Simulation summary

orthorhombic NaLiBeS2 (Ima2, #46); HISS (remark: doubtful: it includes the strain energy of another functional's geometry); enthalpy of mixing ΔH_mix from the Ibam end members Na2BeS2 and Li2BeS2 25.61 meV atom⁻¹